Simulation summary

Hf3S8V in P2/m, monoclinic, neutral v_S (site 2 of 4), periodic cell with 24 atoms
functional: rVV10
density of states within about 0.4 eV of the Fermi level: 0.478 states/eV per atom
spin polarisation near the Fermi level: 50.37 %
net spin moment of the cell: 3.55 μB
largest spin moment on one atom: 1.230 μB

B2 RuTi, As_Ru, 1 out of 16
functional: DFT (PBEsol)
density of states within about 0.4 eV of the Fermi level: 0.442 states/eV per atom